Simulation summary

isolated HfO2(100) slab of 3 cation layers cleaved from the bulk polar orthorhombic Pmn21 phase, indexing cell: 3.4 × 5.1 × 3.8 Å, adsorbates: none; r2SCAN+rVV10 (remark: not checked against measurements; it may have no barrier to the lower form; only metastable); cation interlayer distance d_1,2, counted from the surface and averaged over the two sides of the slab: 1.585 Å
T-phase (P42/nmc) Hf0.5Zr0.5O2 (001) film with 6 layers of metal ions and vacuum on both sides, orientation given in the axes of a 3.6 × 3.6 × 5.2 Å cell, Hf planes alternating with Zr planes, 1 HF per surface, in-plane cell area 26 Å²; r2SCAN+rVV10 (remark: not checked against measurements; the film left that phase as it relaxed, and what it became depends on the search); cation interlayer distance d_1,2, counted from the surface and averaged over the two sides of the slab: 2.632 Å; cation interlayer distance d_2,3, counted from the surface and averaged over the two sides of the slab: 2.620 Å; cation interlayer distance d_3,4, counted from the surface and averaged over the two sides of the slab: 2.630 Å
a free-standing (211) film of 5 cation layers cut from antipolar orthorhombic (Pbca) ZrO2, indexed on a 10.1 × 5.3 × 5.1 Å cell, in-plane lattice relaxed, with areas as cut, bare; r2SCAN+rVV10 (remark: not checked against measurements); cation interlayer distance d_1,2, counted from the surface and averaged over the two sides of the slab: 3.002 Å; cation interlayer distance d_2,3, counted from the surface and averaged over the two sides of the slab: 2.996 Å
freestanding 5-cation-layer (010) slab cleaved from bulk C2/m β-Ga2O3, indexing cell: 12.2 × 3.0 × 5.8 Å, adsorbates: none; r2SCAN+rVV10 (remark: not checked against measurements; it may have no barrier to the lower form; only metastable); interlayer spacing between cation layers 1 and 2 (numbered from the surface with the higher vacuum level): 1.673 Å; interlayer spacing between cation layers 2 and 3 (numbered from the surface with the higher vacuum level): 1.395 Å; interlayer spacing between cation layers 3 and 4 (numbered from the surface with the higher vacuum level): 1.733 Å; interlayer spacing between cation layers 4 and 5 (numbered from the surface with the higher vacuum level): 1.094 Å